According to PBE, a (0001)-oriented surface of LiSrPt in #194 has a surface energy of 0.6 J/m².
According to r2SCAN+rVV10, a (001)-oriented surface of Na2Ru3Rh3P5 in #119 (terminated at a different atomic plane) has a surface energy of 0.7 J/m².
At the r2SCAN+rVV10 level, the (001) surface of Ac2RuGa in Amm2 shows a surface energy of 0.7 J/m².
At the r2SCAN+rVV10 level, a (111)-oriented surface of γ-Ge3N4 in #227 shows a surface energy of 3.0 J/m².
At the PBE level, a (10-14)-oriented surface of LaThN2 in #166 shows a surface energy of 0.8 J/m².
According to PBE, the (100) surface of HfTa in Pm-3m has a surface energy of 1.9 J/m².
According to r2SCAN+rVV10, a (221)-oriented surface of Cu3Au-type Pt3Sn has a surface energy of 1.9 J/m².
According to r2SCAN, the (11-23) surface of Li2Al3AsO8 in R-3m (remark: may be polar) has a surface energy of 1.7 J/m².